DFT results

Crystal & Symmetry & Theory & Remark & Heat of formation [eV per atom] \\
\hline
Sc3CuZn2CdSi2 & Amm2 & vdW-DF-cx & - & -0.63 \\
YZrAs & I4/mmm & HSE & doubtful: it includes the strain energy of another functional's geometry & -1.14 \\
BaScCuTe2Se & Cmc2_1 & GGA-PBEsol & - & -1.27 \\
Sr4PSbCl2 & P2/m & GGA-PBEsol & - & -1.61 \\
MoIrAl & Imma & optB86b-vdW & doubtful: it includes the strain energy of another functional's geometry & -0.36 \\
Ir2Co8NiPt & C2 & MACE-MPA-0 (machine-learned potential) & - & 0.03 \\
Zr6AlGaSe2 & Amm2 & r²SCAN+SOC & - & -0.80 \\
Ca4MgTeS4 & Immm & mBEEF & - & -2.04 \\